a bilayer of ZrSSe (S-Zr-Se from the bottom) on SnS2 in AbC CaB stacking, sites lettered from the bottom, anions in capitals, strained to a common lattice by DFT-LDA (remark: not checked against measurements) => interlayer sliding energy measured from the AbC AbC registry 76.13 meV per unit cell, distance from the top atomic plane of the lower layer to the bottom atomic plane of the upper layer 3.447 angstrom, electrostatic potential difference (vacuum above minus vacuum below) -217.2 mV
Ti2N (P42/mnm), He trapped at a vacancy of N, He next to 4 Ti, including the vacancy's formation, He taken from He gas, removed N referred to the pure element by RPBE on rescaled r2SCAN geometries (remark: not checked against measurements) => solution energy without ZPE correction 6.64 eV, zero-point-corrected dissolution energy (zero-point term from r²SCAN) 6.72 eV
h-BN, C_B, at the measured lattice, charge -1, atom: C with 3 N at 1.49 Å, part of the defect by r2SCAN ΔSCF (remark: such values missed their lab check) => C 1s XPS chemical shift vs. C on the N site (q = -1) 4.03 eV, initial-state term of ΔE_B(C 1s) (reference: C on the N site, defect charge -1) 4.28 eV, final-state component of the C 1s CLS (vs. C_N with q = -1) -0.25 eV
layered hexagonal (held flat) GaN with Lu on 33.3% of the cation sites, clamped to the wurtzite phase's (0001) plane at +2% biaxial strain, one quasi-random Ga32Lu16N48 cell by r2SCAN+rVV10 (remark: not checked against measurements) => a 3.425 angstrom, unit-cell edge c 4.837 angstrom
Pca2₁ HfO2 with 12.5% Ho on cation sites, compensated by vacancies on 3.12% of O sites, no applied stress, one SQS realization with cell contents Hf28Ho4O62 by r2SCAN+rVV10 (remark: not checked against measurements) => one third of the trace of the optical dielectric tensor 4.61
CH3O on Rh(100), slab cell with a surface area of 1.16 nm² by r2SCAN+rVV10//rev-vdW-DF2 => adlayer energy of formation normalized per adsorbate, 0.9 adsorbates per nm², reference gases CH4, H2O and H2 0.60 eV, adlayer energy of formation normalized per adsorbate, 2.6 adsorbates per nm², reference gases CH4, H2O and H2 0.62 eV, adlayer energy of formation normalized per adsorbate, 4.3 adsorbates per nm², reference gases CH4, H2O and H2 0.63 eV, adlayer energy of formation normalized per adsorbate, 6.0 adsorbates per nm², reference gases CH4, H2O and H2 0.64 eV, adlayer energy of formation normalized per adsorbate, 6.9 adsorbates per nm², reference gases CH4, H2O and H2 0.64 eV, adlayer energy of formation normalized per adsorbate, 7.7 adsorbates per nm², reference gases CH4, H2O and H2 0.74 eV
the reaction Ru(tmm)(CO)3* → Ru(tmm)(CO)2* + CO* on Al-terminated RuAl(100) precovered with 6.2 CH3 per nm², 1.61 nm² cell, tmm: trimethylenemethane by harmonic transition-state theory on RPBE//rev-vdW-DF2 (remark: DFT didn't follow the whole path; may be too fast, as any rise to the separated fragments isn't counted; the reactant is unbound in this method, so this means little) => log10(k_f/s⁻¹) at 200 °C -25.1, log10(k_f/s⁻¹) at 300 °C -18.9, log10(k_f/s⁻¹) at 400 °C -14.5
Ge diffusion along the coincidence interface of Cu(111) with Si-terminated 3C-SiC(111), matched at 13:9 surface cells, rotated by 13.9°, SiC strained by -1.4% and -1.4% by DFT (PBEsol) (remark: the same calculation in r2SCAN missed its lab check; an idealized interface) => substitutional germanium energy relative to the most stable germanium state there 0.00 eV, energy difference between the substitutional Ge–vacancy pair on Cu sites and the most stable state of Ge there 1.01 eV
diamond-cubic Ge (Fd-3m), Rh_Ge, charge state -1 by HSE06 (partly with r2SCAN force constants) + T-matrix (remark: not checked against measurements; rough, as its electronic state depends on the k-points; rough, as an atom is too loosely held to be harmonic; the force constants are rough) => first (lowest) phonon-scattering resonance frequency, from phase shifts, whether sharp or broad 0.71 THz
amorphous gallium zinc oxide with an atomic Ga:Zn ratio of 2:1, O atom (of a hydroxyl; neighbours Zn at 1.89 Å (which has 4 O), Zn at 1.89 Å (4 O); H at 0.992 Å; 0.99 Å from the defect) at interstitial H (charge +1; as a hydroxyl; nearest metals Zn at 2.3 Å, Ga at 2.4 Å, Zn at 2.5 Å, Ga at 2.7 Å and Ga at 3.2 Å) by HSE06 on r2SCAN geometries (remark: such values missed their lab check; a learned potential made the glass; includes a lasting rearrangement of the glass) => ¹⁷O quadrupole coupling constant (C_Q) 5.87 MHz, EFG asymmetry parameter η 0.60
NbC (Fm-3m), germanium diffusion via vacancies, substituting for Nb, as a complex with a vacant Nb site by RPBE on r2SCAN geometries (remark: not checked against measurements; the ideal crystal is unstable in this method) => solute–vacancy binding energy (positive = attractive) -0.04 eV
c-Si, Ga_Si–Cr_i, charge +1, spin 2, about Cs symmetry, nucleus: Si with 4 Si at 2.33 to 2.36 Å, 4.85 Å from the atom with the most spin, mean of 2 alike by PBEsol on HSE06 geometries (remark: the isotropic part lacks core polarization) => Si-29 contact hyperfine constant -6.22 MHz, ²⁹Si dipolar hyperfine coupling T (A∥ = a_iso + 2T) -0.67 MHz